DFT results

crystal & space group & case & theory & remark & result \\
\hline
gaseous Mn(OH)(hfac)⁻ & - & quintet, anion of: (hexafluoroacetylacetonato)(hydroxo)manganese & ωB97X-D3(BJ) & - & minimum Mn–O distance between central atom and ligand 1.911 Å; longest center-to-ligand Mn–O distance 1.977 Å; smallest ∠(O–Mn–O) 96 deg; widest angle at manganese between two Mn–O bonds 133 deg \\
amorphous In-Ga-O with In:Ga = 1:2 & - & In atom (with a share of the trapped electrons; neighbours O at 2.06, 2.12, 2.36 and 2.36 Å; nearest metal Ga at 2.60 Å; 3.05 Å from the defect) at interstitial H (charge -1; as a hydroxyl; nearest metals Ga at 2.5 Å, Ga at 2.6 Å, In at 2.8 Å, In at 3.0 Å and In at 3.1 Å) & HSE06 on r2SCAN geometries & such values missed their lab check, which had only other elements; a learned potential made the glass; metals trap two of the electrons, and in HSE06 such forms are almost never as stable as charge +1; includes a lasting rearrangement of the glass & quadrupole coupling constant C_Q of ¹¹⁵In -443 MHz; asymmetry η$_{Q}$ of the quadrupole coupling tensor 0.83 \\
(111) facet of Y$_{2}$O$_{3}$ in the bixbyite structure, hydroxylated to 3.1 bridging OH per nm² & - & surface O atom (bonded to 3 Y, and to In of the adsorbate; 0.2 Å below the adsorbate-free surface's top heavy atom; one of 2 alike) beside the adsorbed product of the step O-H* + InMe3 → O-InMe2* + CH4, at a coverage of 0.52/nm² & PBEsol ΔSCF on r2SCAN+rVV10 geometries & its lab check passed, but had no case like this; the product may have lower forms & O 1s core ionization energy (relative to the vacuum level of the surface with no adsorbate, calibrated using one experimental peak) 533.35 eV; E$_{B}$(O 1s) − E$_{B}$(substrate O 1s) 0.20 eV \\
(101)-oriented alpha-cristobalite SiO$_{2}$ with a silanol number of 4.9 OH/nm2 (all single silanols) & - & reaction O-H* + O-Zr(NMe2)3* → (O)2Zr(NMe2)2* + HNMe2 (later ligand exchange; following O-H* + Zr(NMe2)4 → O-Zr(NMe2)3* + HNMe2; the grafted Zr is bonded to one O and one OH of the surface), simulation cell of area 1.63 nm² & HSE06-D3(BJ)//r2SCAN+rVV10 with a ωB97M-V cluster correction & not checked against measurements; the starting surface has a lower form & ΔE$_{rxn}$ (to separated products) -0.26 eV; surface reaction energy before desorption of the gaseous product -1.13 eV; desorption energy E$_{des}$ of the gaseous product 0.88 eV \\
Si diffusion along the coincidence interface of Rh(111) with Si-terminated 3C-SiC(111) & - & 4:3 lattice match, 30° rotation, strains of 0.7% and 0.7% in SiC & DFT (r2SCAN) & this method missed its lab check; an idealized interface & segregation energy from the energetically most favorable site in bulk rhodium (negative if exothermic) -0.12 eV \\
InF$_{3}$ + H$_{2}$O$_{2}$ → In(OOH)F$_{2}$ + HF (gas-phase protonolysis) & - & - & ωB97X-D3(BJ) & - & reaction entropy ΔS$_{r}$ (298 K, 1 bar) -3.8 J/(mol K); vibrational zero-point term in Δ$_{r}$H -6.3 kJ mol⁻¹ \\
B substituting for Si at the metastable form of the coincidence interface of C54 TiSi2(001) with N-terminated TiN(111) & - & one solute per 1.38 nm² of interface, 7:19 surface-cell match, rotation angle 4.2°, TiN under -3.1% and -3.6% in-plane strain, a shortest, c longest & DFT (PBEsol) & the same calculation in r2SCAN missed its lab check; an idealized interface, with no sites tried inside the TiN; the clean interface may be only metastable; the fracture surfaces are metastable; may depend strongly on the coverage; the conductor would break within itself first & free-surface minus interface segregation energy per solute atom (Rice-Wang, negative = embrittling), with the solute on the TiSi$_{2}$ fracture surface -0.96 eV \\
bare In0.5Ga0.5As(110) & - & O atom (bonded to Ru, and to 2 In of the surface) of intact adsorbed RuO4, coverage 0.69 per nm² & r2SCAN+rVV10 & the alloy is an ordered stand-in; a bond of the surface opens & interatomic distance between bonded O and Ru atoms 1.92 Å; shortest adsorbate–surface O–In distance 2.14 Å; distance from O to the farthest surface In atom bonded to it 2.18 Å; z coordinate relative to the highest non-hydrogen atom of the slab without adsorbate -0.8 Å \\
the gas-phase dissociative electron attachment e⁻ + Mn(OH)(Me-amd) → Mn(Me-amd) + OH⁻ & - & Me-amd: N,N'-dimethylacetamidinato & r2SCAN-D4//ωB97X-D3(BJ) & not checked against measurements & thermodynamic energy threshold E$_{thr}$ at 0 K 2.69 eV \\
ordered Hf$_{0.5}$Zr$_{0.5}$O$_{2}$ & Pc & Si$_\text{Hf}$-C$_\text{O}$ associate, polar orthorhombic phase, Hf and Zr in alternate (001) planes, charge -2, at a 4-fold site of O, C1 symmetry, local vibrational mode: the 2nd highest of 3 & PBEsol at r2SCAN's lattice & its lab check passed, but had no case like this; the structure may be metastable in r2SCAN & harmonic vibrational frequency 810 cm⁻¹ \\
amorphous In-Ga oxide (In:Ga = 2:1) & - & O atom (bonded to 2 In and 1 Ga; 3.18 Å from the defect) at interstitial H (charge -1; as H on metal; nearest metals In at 1.8 Å, In at 2.3 Å, Ga at 2.5 Å, In at 3.2 Å and Ga at 3.5 Å) & HSE06 on r2SCAN geometries & such values missed their lab check; a learned potential made the glass; usually not the lowest form at this charge & NQCC C_Q for ¹⁷O 4.72 MHz \\
out-diffusion of H at the ε-TaN(10-11) surface terminated by N & - & 1.2 H atoms/nm², from the most stable subsurface site within 2.15 Å of the surface to the most stable surface site & rev-vdW-DF2 & not checked against measurements & overall ΔE‡ (no ZPE correction) 0.03 eV; shift in activation energy due to zero-point vibrations -0.02 eV; pre-exponential factor at 300 °C 1e+13 s⁻¹ \\
wurtzite indium(III) nitride & P6$_{3}$mc & Au$_\text{In}$ center, Δμ$_{i}$ = 0 for all elements, relative to the elemental phases & rev-vdW-DF2 with HSE06 band edges & an unsure finite-size correction; not checked against measurements & energy of defect formation with the Fermi level at the gap centre 3.72 eV; stable charge state q at midgap E$_{F}$ 2 e \\
PF$_{3}$-precovered Ru(0001) (2.9 PF$_{3}$ per nm²) with adsorbed HCOOH & - & A = 1.02 nm² & rev-vdW-DF2 & - & Bader charge on the adsorbate (net) -0.02 e; work function shift upon adsorption -0.49 eV; ω$_{max}$ of the adsorbate (harmonic) 3021 cm⁻¹ \\
amorphous InGaZnO4 & - & reaction Zn-O + CH3OH → Zn-OCH3 + H-O of one molecule with one Zn-O bond, at one 1.99 Å bond picked as typical, with the attacked Zn bonded to 5 O, and the leaving O to 3 Zn and 1 Ga at angles of 101°, 105° and 132° to the bond & PBE0-D3(BJ) on r2SCAN+rVV10 geometries & not checked against measurements; a learned potential made the glass; other bonds change too; the search is unsure in glasses with a metal & energy of the pre-reaction complex relative to the gas-phase molecule and the bare glass 3.51 eV \\
the gas-phase protolysis Pt(CH2CHCH2)2 + CH3SH → Pt(CH2CHCH2)(CH3S) + CH3CHCH2 & - & - & PW6B95-D3(BJ)//ωB97X-D3(BJ) & the same calculation in ωB97M-V missed its lab check on transition metals' reaction enthalpies & reaction enthalpy ΔH$_{r}$ (298 K) -14.4 kJ mol⁻¹ \\